ordered Ta0.5Nb0.5Co5 in No. 12 by PBEsol → energy of mixing from TaCo5 and NbCo5 in the Cmmm structure 0.098 meV/atom, Poisson's ratio (Hill average) 0.297, longitudinal speed of sound in a polycrystal 6.099 km/s, transverse speed of sound in a polycrystal 3.278 km/s, elastic Debye temperature 486.1 K